First-principles data

Within r²SCAN, Mg4Au5Ge (space group P4/mmm) is found to have an elastic modulus c11 of 108 GPa, an elastic modulus c12 of 89.3 GPa, an elastic modulus c13 of 86.6 GPa, an elastic modulus c33 of 113 GPa, an elastic modulus c44 of 42.3 GPa and an elastic modulus c66 of 46.0 GPa. Within r²SCAN, PtAlCrO6 (space group P42nm) is found to have an elastic modulus c11 of 317 GPa, an elastic modulus c12 of 236 GPa, an elastic modulus c13 of 161 GPa, an elastic modulus c33 of 500 GPa, an elastic modulus c44 of 134 GPa and an elastic modulus c66 of 231 GPa. Within r2SCAN+rVV10, C4H4ClCuN2S (space group P-1) is found to have an elastic modulus c24 of -3.2 GPa, an elastic modulus c25 of -4.1 GPa, an elastic modulus c26 of 0.3 GPa, an elastic modulus c34 of 6.6 GPa, an elastic modulus c35 of -6.4 GPa and an elastic modulus c36 of 0.4 GPa. Within r²SCAN, CuAlGeSe4 (space group I-4) is found to have an elastic modulus c11 of 68.3 GPa, an elastic modulus c12 of 31.8 GPa, an elastic modulus c13 of 34.3 GPa, an elastic modulus c33 of 70.7 GPa, an elastic modulus c44 of 37.3 GPa and an elastic modulus c66 of 39.6 GPa. Within r2SCAN+rVV10, C12H10Br4Hg2N4 (space group P-1) is found to have an elastic modulus c45 of 0.4 GPa, an elastic modulus c46 of -1.6 GPa and an elastic modulus c56 of 2.0 GPa. TbVB4 (space group Pbam) was studied in r²SCAN, where its elastic modulus c44 equals 225 GPa, its elastic modulus c55 equals 221 GPa and its elastic modulus c66 equals 226 GPa. kermesite (Sb2OS2) (space group P-1) was studied in r2SCAN+rVV10, where its elastic modulus c44 equals 36.8 GPa, its elastic modulus c55 equals 13.3 GPa, its elastic modulus c66 equals 22.0 GPa, its elastic modulus c14 equals -4.5 GPa, its elastic modulus c15 equals 1.7 GPa and its elastic modulus c16 equals -0.4 GPa. Y4Mg5Co2 (space group P2/m) was studied in r²SCAN, where its elastic modulus c11 equals 71.0 GPa, its elastic modulus c12 equals 28.4 GPa, its elastic modulus c13 equals 25.6 GPa, its elastic modulus c22 equals 60.1 GPa, its elastic modulus c23 equals 38.2 GPa and its elastic modulus c33 equals 76.5 GPa.